First-principles data

| Crystal | System | Method | Effective coordination number of carbon | Mean bond distance of C to its bonded neighbours [Å] |
|---|---|---|---|---|
| AFE Pbca Hf0.5Zr0.5O2 containing substitutional C (1.56% of anion sites) and compensating O vacancies (1.56% of O sites) | unstressed, disorder represented by a single Hf16Zr16CO62 quasirandom cell | r²SCAN+rVV10 | 3.9 | 2.143 |